Computed values

We ran HSE06 on r2SCAN geometries on an O vacancy (charge +1; the missing O was bonded to 1 Ga and 2 Zn; nearest metals Zn at 1.8 Å, Zn at 2.6 Å, Ga at 3.5 Å, Zn at 3.6 Å and Zn at 3.6 Å) in amorphous InGaZnO4 (remark: not checked against measurements; a learned potential made the glass; it may ionize in a larger cell; this form is never the stable one in HSE06) and found that its root-mean-square width of the entire electron spin resonance spectrum arising from indium, gallium and hydrogen hyperfine interactions is 7.0 mT, its residual In, Ga and H hyperfine-induced ESR width without the dominant nucleus (SD of the full spectrum about its centre) is 5.8 mT and its participation ratio (PR) of the spin density as a fraction of a roughly 170-atom cell is 0.027.